Simulation summary

Compound  Space group  Case  Theory  Remark  Result
S-substitutional Sb in freestanding ML 1T-ZrS₂  -  -  hybrid DFT (HSE06)  such values missed their lab check  (2+/+) double donor level above the valence band 0.95 eV; (2+/+) double donor level below the conduction band 1.10 eV; (+2/+1) transition level referenced to vacuum -6.16 eV; (+/0) donor level above the valence band 1.27 eV; (+/0) donor level below the conduction band 0.78 eV; (+1/0) transition level referenced to vacuum -5.84 eV
alpha-quartz SiO₂  P3₂21, trigonal  substitutional Zr impurity at the Si site next to a substitutional Zr impurity at the Si site, N↑ − N↓ equivalent to 0 μB at q = 0 and 1 μB at q = -1, higher-lying local minimum at q = 0  HISS  the same atoms are lower as another defect; the pair isn't bound at some charges; this method missed its lab check  (0/-) acceptor level above the valence band 7.66 eV; (0/-) acceptor level below the conduction band 1.31 eV
4H-SiC  P63mc  Mg on Si's site next to interstitial O, in its lowest form at each charge  hybrid DFT (HSE06)  not checked against measurements  (0/-) acceptor level above the valence band 0.91 eV; d(ET − EV)/dp, 0/-1 level 5 meV/GPa; linear pressure coefficient of E_CBM − ε(0/-1) -3 meV/GPa
CdMg₃Te₄  P4̄3m, cubic  substitutional Re impurity at the Mg site, ordered alloy  hybrid DFT (HSE06)  spin-orbit coupling matters here, and is left out; less sure for a partly filled d or f shell; the host's gap may be too narrow  (2+/+) double donor level above the valence band 0.41 eV; (2+/+) double donor level below the conduction band 2.34 eV; (+/0) donor level above the valence band 1.03 eV; (+/0) donor level below the conduction band 1.73 eV
additional Ag atom in organosilicate glass (SiCOH) containing one CH3 group for every three Si  -  mean over the most stable site of each cell  HSE06 on r2SCAN geometries  not checked against measurements; the glass is a bond-switching model  (2+/+) double donor level above the valence band 0.04 eV; (+/0) donor level above the valence band 4.39 eV; (0/-) acceptor level above the valence band 5.64 eV
ZrHfO₄  Pc, monoclinic  Hf vacancy, spin state with total moment 0 μB for defect charge 0 and 1 μB for defect charge -1  HISS  the same atoms are lower as another defect; this method missed its lab check  (0/-) acceptor level above the valence band 2.09 eV; (0/-) acceptor level below the conduction band 4.41 eV
Si  -  F interstitial next to an O interstitial, N↑ − N↓ equivalent to 1 μB at q = 0 and 0 μB at q = -1, higher-lying local minimum at q = -1  hybrid DFT (HSE06)  one charge is never the lowest (negative U); one charge would lose its carrier to a band  (0/-) acceptor level above the valence band 1.19 eV; (0/-) acceptor level below the conduction band -0.05 eV
cubic Y₂O₃  Ia3̄, cubic  substitutional Ca impurity at the Y site next to a substitutional N impurity at the O site, lowest-energy configuration for each charge state  DFT (r2SCAN)  its two charges lie on unlike sites or axes; not checked against measurements  (+/-) transition level above the valence band 1.30 eV; d(ET − EV)/dp, +1/-1 level 6 meV/GPa; linear pressure coefficient of E_CBM − ε(+1/-1) 21 meV/GPa
β-Ga₂O₃  C2/m, monoclinic  substitutional Fe impurity at the Ga site next to a substitutional Zr impurity at the Ga site, lowest-energy configuration for each charge state  DD-r2SCAN  not checked against measurements  (+/0) donor level above the valence band 4.07 eV; d(ET − EV)/dp, +1/0 level 17 meV/GPa; linear pressure coefficient of E_CBM − ε(+1/0) 28 meV/GPa
zinc-blende ZnS  -  As interstitial  DD-RSH-CAM  a lower state may be missing; a charge may not be stable; the guest may have taken a host atom's site; this method missed its lab check  (3+/2+) triple donor level above the valence band 1.04 eV; (3+/2+) triple donor level below the conduction band 3.05 eV; (2+/+) double donor level above the valence band 1.20 eV; (2+/+) double donor level below the conduction band 2.89 eV
cubic Sc2O3  Ia-3  Mg on Sc's site next to N on O's site, in its lowest form at each charge  DFT (r2SCAN)  not checked against measurements  (3+/2+) triple donor level above the valence band 0.36 eV; d(ET − EV)/dp, +3/+2 level -17 meV/GPa; linear pressure coefficient of E_CBM − ε(+3/+2) 26 meV/GPa
Al7BN8  Cm  Re on B's site, an ordered alloy  G₀W₀@r2SCAN + r2SCAN relaxation energies  spin-orbit coupling matters here, and is left out; less sure for a partly filled d or f shell; the host's gap may be too narrow; not converged with the cell's size; not checked against measurements  (+/0) donor level above the valence band 3.27 eV; (0/-) acceptor level above the valence band 4.36 eV
monoclinic ZrO₂  P2₁/c, monoclinic  substitutional Al impurity at the Zr site next to a substitutional Ta impurity at the Zr site, lowest-energy configuration for each charge state  DFT (r2SCAN)  its two charges lie on unlike sites or axes; not checked against measurements  (0/-) acceptor level above the valence band 4.07 eV; d(ET − EV)/dp, 0/-1 level 16 meV/GPa; linear pressure coefficient of E_CBM − ε(0/-1) -15 meV/GPa
AlN  -  substitutional Sc impurity at the Al site next to an Al vacancy, N↑ − N↓ equivalent to 2 μB at q = +1 and 3 μB at q = 0, higher-lying local minimum at q = 0  DFT (r2SCAN)  the spin is unsure; may be a broken-symmetry spin state; the pair isn't bound at some charges; this method missed its lab check  (+/0) donor level above the valence band 0.29 eV; (+/0) donor level below the conduction band 4.62 eV
alpha-Al₂O₃  -  substitutional Ca impurity at the Al site next to a substitutional F impurity at the O site, lowest-energy configuration for each charge state  DD-r2SCAN  not checked against measurements  (+/0) donor level above the valence band 1.60 eV; d(ET − EV)/dp, +1/0 level -4 meV/GPa; linear pressure coefficient of E_CBM − ε(+1/0) 54 meV/GPa
monoclinic HfO2  P21/c  S on O's site next to interstitial H, on the O site with 3 Hf neighbours at a mean 2.08 Å, net spin 1 μB at charge 0 and 0 μB at charge -1  HISS  one charge is never the lowest (negative U); this method missed its lab check  (0/-) acceptor level above the valence band 3.35 eV; (0/-) acceptor level below the conduction band 3.23 eV
rhombohedral TiBaO₃  -  substitutional Ir impurity at the Ti site  hybrid DFT (HSE06)  spin-orbit coupling matters here, and is left out; less sure for a partly filled d or f shell; the host's gap is unsure  (3+/2+) triple donor level above the valence band 0.56 eV; (3+/2+) triple donor level below the conduction band 3.60 eV; (2+/+) double donor level above the valence band 1.59 eV; (2+/+) double donor level below the conduction band 2.57 eV
an extra Co atom in amorphous ZrO2  -  mean over cells' lowest sites  DFT (r2SCAN)  not checked against measurements; a learned potential made the glass  (3+/2+) triple donor level above the valence band 1.03 eV; (2+/+) double donor level above the valence band 2.80 eV
wurtzite BeO  P6₃mc, hexagonal  substitutional B impurity at the Be site, N↑ − N↓ equivalent to 1 μB at q = -2 and 0 μB at q = -3, higher-lying local minimum at q = -2  DFT (r2SCAN)  one charge is never the lowest (negative U); this method missed its lab check  (2-/3-) triple acceptor level above the valence band 7.19 eV; (2-/3-) triple acceptor level below the conduction band 1.37 eV
interstitially incorporated Sn in H-containing amorphous SiBCN (8% H)  -  mean over the most stable site of each cell  HSE06 on r2SCAN geometries  not checked against measurements; the glass is a bond-switching model; the guest binds to a flaw of the glass in some cells; a charge between them is left out, as it didn't stay on the guest  (4+/2+) transition level above the valence band 0.08 eV; (2+/0) transition level above the valence band 1.08 eV
bixbyite In₂O₃  Ia3̄, cubic  substitutional Sn impurity at the In site next to an O vacancy, In site type: 6 × O at mean 2.19 Å, spin polarization 0 μB at q = +3 and 1 μB at q = +2  HISS  one charge is never the lowest (negative U); the pair isn't bound at some charges; this method missed its lab check  (3+/2+) triple donor level above the valence band 2.91 eV; (3+/2+) triple donor level below the conduction band 0.63 eV
fluorine adatom defect on an unsupported 2H-WSe₂ monolayer with 2% in-plane biaxial tensile strain  -  -  r2SCAN+rVV10  such values missed their lab check  (+/0) donor level above the valence band 0.12 eV; (+/0) donor level below the conduction band 1.33 eV; (+1/0) transition level referenced to vacuum -5.31 eV; (0/-) acceptor level above the valence band 0.64 eV; (0/-) acceptor level below the conduction band 0.82 eV; (0/-1) transition level referenced to vacuum -4.80 eV
BN  F4̄3m, cubic  substitutional Zn impurity at the B site, spin state with total moment 1 μB for defect charge 0 and 0 μB for defect charge -1  DD-r2SCAN  -  (0/-) acceptor level above the valence band 1.19 eV; (0/-) acceptor level below the conduction band 5.49 eV
AlGa₇As₈  F4̄3m, cubic  Au interstitial, ordered alloy  DD-RSH-CAM  a lower state may be missing; spin-orbit coupling matters here, and is left out; less sure for a partly filled d or f shell; this method missed its lab check  (+/-) transition level above the valence band 1.28 eV; (+/-) transition level below the conduction band 0.42 eV